First-principles data

ScGe2NbO8 in I-4 by r²SCAN (remark: doubtful: it includes the strain energy of another functional's geometry) → formation energy -2.58 eV atom⁻¹
Al₂O₆PbSr in P4/mmm, tetragonal by MACE-MPA-0 (machine-learned potential) → formation energy -2.37 eV atom⁻¹
Si₈Ti₃V in Pmm2, orthorhombic by SCAN (remark: doubtful: it includes the strain energy of another functional's geometry) → formation energy -0.45 eV atom⁻¹
O₆Pb₂TiZr in Pmm2, orthorhombic by GGA-PBE (remark: doubtful: it includes the strain energy of another functional's geometry) → formation energy -2.37 eV atom⁻¹
TaV2MoSe6 in R3 by GGA-PBEsol (remark: doubtful: it includes the strain energy of another functional's geometry) → formation energy -0.58 eV atom⁻¹
OZn by SevenNet-l3i5+D3(BJ) (machine-learned potential) → formation energy -1.45 eV atom⁻¹; vs lab value: formation enthalpy -348 kJ/mol (hexagonal, 293 K)
NSiWZr in R3m, rhombohedral by DFT-LDA → formation energy -0.67 eV atom⁻¹
AgAlLi₂ in Fm3̄m, cubic by GGA-PBEsol → formation energy -0.14 eV atom⁻¹
AgAuCa₂Sb₄ in P4̄m2, tetragonal by PET-OMat-S (machine-learned potential) → formation energy -0.51 eV atom⁻¹
MnCrGa2 in Fm-3m by r2SCAN+rVV10 (remark: doubtful: it includes the strain energy of another functional's geometry) → formation energy -0.03 eV atom⁻¹
Co₃NiSi₄ in R3, rhombohedral by GGA-PBE → formation energy -0.57 eV atom⁻¹
CsSb in F-43m by r²SCAN → formation energy 0.67 eV atom⁻¹